Computed values

Calculations on Ni15S32 in #12 with r²SCAN yield a density of 4.25 g/cm³, an energy above competing phases of 19 meV/atom, a cohesive energy of 3.89 eV/atom and a states at Fermi level of 0.08 per eV per atom.
Calculations on SmAgUO5 in #14 with r²SCAN yield a density of 7.94 g/cm³.
With r2SCAN+rVV10, we obtain for CdAl3Sb5 in #17 a density of 4.64 g/cm³, an energy above competing phases of 64 meV/atom and a cohesive energy of 3.06 eV/atom.
Calculations on Mg3Mn2N4 in R-3m with r²SCAN yield a density of 4.26 g/cm³, an energy above competing phases of 126 meV/atom, a cohesive energy of 4.12 eV/atom and a states at Fermi level of 0.15 per eV per atom.
With r²SCAN, we obtain for Fe2BP in P21 (no spin) a density of 6.91 g/cm³ and a cohesive energy of 4.75 eV/atom.
In the lab, HfB (orthorhombic, Pnma) shows a density of 12.19 g/cm³ (theoretical density). With r²SCAN, we obtain for B27 HfB (NM calculation) a density of 12.17 g/cm³, a cohesive energy of 7.07 eV/atom and a states at Fermi level of 0.372 per eV per atom.
With r2SCAN+rVV10, we obtain for Zn2Nb2Se5 in P1 a density of 6.02 g/cm³, an energy above competing phases of 71 meV/atom, a cohesive energy of 4.26 eV/atom and a states at Fermi level of 0.16 per eV per atom.
Calculations on Sc4NiZn in #216 with r²SCAN yield a density of 4.28 g/cm³, an energy above competing phases of 9 meV/atom, a cohesive energy of 4.01 eV/atom and a states at Fermi level of 1.24 per eV per atom.
Calculations on Fe2PdAl3 in #12 with r²SCAN yield a density of 6.28 g/cm³, an energy above competing phases of 64 meV/atom, a cohesive energy of 4.44 eV/atom and a states at Fermi level of 0.35 per eV per atom.
With r²SCAN, we obtain for Sc5MgSi in C2/m a density of 2.91 g/cm³, an energy above competing phases of 53 meV/atom, a cohesive energy of 4.06 eV/atom and a states at Fermi level of 0.69 per eV per atom.
With r²SCAN, we obtain for Ca2Pt2O5 in #14 a density of 8.13 g/cm³ and a cohesive energy of 5.14 eV/atom.
With r2SCAN+rVV10, we obtain for Zr2OSe3 in #129 a density of 6.39 g/cm³, an energy above competing phases of 177 meV/atom, a cohesive energy of 5.77 eV/atom and a states at Fermi level of 0.16 per eV per atom.
Calculations on Fe2CuGe in #123 with r²SCAN yield a density of 8.36 g/cm³, an energy above competing phases of 21 meV/atom, a cohesive energy of 4.31 eV/atom and a states at Fermi level of 0.39 per eV per atom.
With r2SCAN+U, we obtain for Sr2MoO4 in Cmce a density of 5.49 g/cm³ and an energy above competing phases of -6 meV/atom.
With r²SCAN, we obtain for LaTiAg6 in #12 a density of 8.71 g/cm³, an energy above competing phases of 35 meV/atom, a cohesive energy of 3.35 eV/atom and a states at Fermi level of 0.53 per eV per atom.
Calculations on Pb2TiO6 in #136 with r2SCAN+U+rVV10 yield a density of 8.13 g/cm³ and an energy above competing phases of 41 meV/atom.